First-principles data

compound, system, theory, result
"(0001) surface of ruthenium, initially bare, with 1.3 oxygen atoms added per square nanometer", "recoil ejection of O from the surface, T = 0 K, cell area A = 0.76 nm², E_recoil = 6.549 eV, outward and ⊥ surface, outermost O bound to 3 substrate Ru atoms, single trajectory", r²SCAN molecular dynamics, normal kinetic energy of the O atom at 6.28 fs 5.14 eV; normal kinetic energy of the O atom at 14.01 fs 2.73 eV; normal kinetic energy of the O atom at 25.23 fs 1.20 eV; normal kinetic energy of the O atom at 38.55 fs 0.69 eV; normal kinetic energy of the O atom at 59.55 fs 0.38 eV
initially clean asymmetric-dimer Ge(100)-p(2×2) with O added to a coverage of 3.1 × 10¹⁴ atoms/cm², "recoil ejection of O from the surface, one trajectory with 7.963 eV imparted along the outward normal to O lying 0.13 Å below the uppermost atom and held to the surface by 2 O-Ge bonds, 1.28 nm² surface cell at 0 K", r²SCAN molecular dynamics, normal kinetic energy of the O atom at 5.55 fs 7.46 eV; normal kinetic energy of the O atom at 11.51 fs 5.73 eV; normal kinetic energy of the O atom at 17.35 fs 3.79 eV; normal kinetic energy of the O atom at 26.32 fs 2.19 eV; normal kinetic energy of the O atom at 37.54 fs 1.47 eV; normal kinetic energy of the O atom at 50.85 fs 0.95 eV
"fluorinated bixbyite In2O3(111), with 10.1 F per nm²", "recoil ejection of O from the surface, one trajectory with 8.522 eV imparted along the outward normal to O lying 2.36 Å below the uppermost atom and held to the surface by 4 O-In bonds, 1.78 nm² surface cell at 0 K", r²SCAN molecular dynamics, normal kinetic energy of the O atom at 66.39 fs 0.55 eV; normal kinetic energy of the O atom at 84.39 fs 0.43 eV